DFT results

monoclinic magnesium pyrovanadate (space group C2/c, No. 15), Au atom occupying a Mg lattice site, 1 of 8 replaced by r²SCAN → net μ_spin per cell 1 μB, largest on-site spin moment 0.472 μB
Cs2NaBiCl6 (space group Fm-3m), neutral Cl vacancy, 30-atom cell by GGA-PBEsol → net μ_spin per cell 1 μB, largest on-site spin moment 0.323 μB
orthorhombic vanadium oxydifluoride (space group Pnn2, No. 34), N atom occupying an O lattice site, 1 of 8 replaced by GGA-PBEsol → net μ_spin per cell 7 μB, largest on-site spin moment 0.780 μB
orthorhombic LuAP (space group Imma, No. 74), neutral Li interstitial, supercell of 40 atoms by r²SCAN+rVV10 → net μ_spin per cell 1 μB, largest on-site spin moment 0.119 μB
monoclinic LiTlZnSe2 (space group C2/m, No. 12), neutral Tl-on-Zn antisite, supercell of 30 atoms by GGA-PBEsol (remark: doubtful) → net μ_spin per cell 0.303 μB, largest on-site spin moment 0.042 μB
NbMn2S6, As atom occupying a S lattice site (next to 1 Mn and 2 Nb) in a sheet, 1 of 18 replaced by HSE (remark: doubtful) → net μ_spin per cell 20 μB
trigonal KNiAu3C6N6 (space group P312, No. 149), B atom occupying a C lattice site, 1 of 12 replaced by GGA-PBEsol → net μ_spin per cell 3 μB, largest on-site spin moment 1.557 μB
cubic strontium aluminum niobate (space group Fm-3m, No. 225), Pt atom occupying a Nb lattice site, 1 of 4 replaced by r²SCAN → net μ_spin per cell 0.999 μB, largest on-site spin moment 0.355 μB
orthorhombic sodium niobate (space group Pmc21, No. 26), neutral vacancy on the O sublattice (site 2 of 4), supercell of 40 atoms by GGA-PBEsol (remark: doubtful) → net μ_spin per cell 0.222 μB, largest on-site spin moment 0.009 μB
orthorhombic KSc2F7 (space group Cmmm, No. 65), Ti atom occupying a Sc lattice site, 25% Ti substitution by LDA → net μ_spin per cell 1 μB, largest on-site spin moment 0.850 μB
rhombohedral Ca3MoO6 (space group R-3, No. 148), vanadium atom occupying a Mo lattice site (site 2 of 2), 1 of 4 replaced by vdW-DF2 → net μ_spin per cell 1 μB, largest on-site spin moment 0.150 μB
Ba2LuBiO6 (space group C2/m), Ge substituting for Bi, 1 in 4 by MS1 → net μ_spin per cell 1 μB, largest on-site spin moment 0.187 μB
tetragonal InAl4P2As3 (space group I-4m2, No. 119), Ti atom occupying an In lattice site, 1 of 5 replaced by GGA-PBEsol → net μ_spin per cell 1 μB, largest on-site spin moment 0.751 μB
tetragonal InAl2NP2 (space group I-4m2, No. 119), C atom occupying a N lattice site, 1 of 5 replaced by GGA-PBEsol → net μ_spin per cell 0.989 μB, largest on-site spin moment 0.371 μB
double perovskite LiLa2SbO6, neutral vacancy on the La sublattice, supercell of 40 atoms by GAM → net μ_spin per cell 3 μB, largest on-site spin moment 0.544 μB
orthorhombic Sc2InF7 (space group Cmmm, No. 65), Zr atom occupying a Sc lattice site, 1 of 8 replaced by GGA-PBEsol → net μ_spin per cell 0.995 μB, largest on-site spin moment 0.246 μB
3R β-CuCNS, Mo atom occupying a Cu lattice site, 1 of 8 replaced by r²SCAN+rVV10 → net μ_spin per cell 1 μB, largest on-site spin moment 0.384 μB
orthorhombic MoPO4 (space group Cmcm, No. 63), neutral Mo interstitial, supercell of 48 atoms by SCAN (remark: not the ground state; doubtful) → net μ_spin per cell 18 μB, largest on-site spin moment 2.550 μB
trigonal Sr3VSi2O8 (space group P-3m1, No. 164), neutral vacancy on the Sr sublattice (23-fold site), supercell of 42 atoms by MS0 → net μ_spin per cell 7 μB
orthorhombic calcium orthostannate (space group Pbam, No. 55), Mn atom occupying a Sn lattice site, 1 of 8 replaced by BLYP+U → net μ_spin per cell 3.002 μB, largest on-site spin moment 3.093 μB
trigonal CsRbCdHgSb2 (space group P3m1, No. 156), neutral vacancy on the Rb sublattice, supercell of 24 atoms by B1WC (remark: doubtful) → net μ_spin per cell 0.500 μB, largest on-site spin moment 0.076 μB
Co2B2O5 (space group P-1), Cr substituting for Co (site 2 of 2), 1 in 8 by r²SCAN+rVV10 → net μ_spin per cell 23 μB, largest on-site spin moment 2.634 μB
rhombohedral K4CdBr6 (space group R-3c, No. 167), neutral Cu interstitial, supercell of 44 atoms by N12 (remark: doubtful: the moment doesn't fit the electron count, so bands are partly filled on this k-mesh) → net μ_spin per cell 0.747 μB, largest on-site spin moment 0.219 μB
elpasolite K2NaFeF6, neutral vacancy on the Na sublattice, supercell of 40 atoms by WC → net μ_spin per cell 19 μB, largest on-site spin moment 3.831 μB
rhombohedral Ga4BAs3Sb2 (space group R3m, No. 160), neutral H interstitial, supercell of 40 atoms by BEEF-vdW (remark: doubtful) → net μ_spin per cell 0.477 μB, largest on-site spin moment 0.115 μB
rhombohedral In6AlP5Sb2 (space group R3m, No. 160), neutral vacancy on the In sublattice (site 1 of 6), supercell of 42 atoms by GGA-PBEsol (remark: doubtful) → net μ_spin per cell 0.328 μB, largest on-site spin moment 0.027 μB
orthorhombic RbAlS2 (space group Ama2, No. 40), neutral S-on-Al antisite, supercell of 48 atoms by GGA-PBEsol → net μ_spin per cell 1 μB, largest on-site spin moment 0.247 μB
tetragonal Zr3GeO8 (space group I-42m, No. 121), Rh atom occupying a Zr lattice site (8-fold site), 1 of 6 replaced by r²SCAN → net μ_spin per cell 1 μB, largest on-site spin moment 0.543 μB
rhombohedral LiSc2NbO6 (space group R3, No. 146), Pb atom occupying a Li lattice site, 1 of 4 replaced by r²SCAN → net μ_spin per cell 1 μB, largest on-site spin moment 0.394 μB
Ga5AlN4As2 (space group Cm), neutral As vacancy (next to 2 Al and 2 Ga), 36-atom cell by GGA-PBEsol (remark: doubtful) → net μ_spin per cell 0.333 μB, largest on-site spin moment 0.052 μB
trigonal Zr2TiSe6 (space group P-3m1, No. 164), vanadium atom occupying a Zr lattice site, 1 of 8 replaced by HSE06+D3(BJ) → net μ_spin per cell 1 μB, largest on-site spin moment 1.664 μB
wolframite-type nickel molybdate, Al atom occupying a Ni lattice site, 1 of 4 replaced by PBEsol+SOC (remark: not the ground state) → net μ_spin per cell 4.991 μB, largest on-site spin moment 1.348 μB, maximum absolute local orbital moment 0.135 μB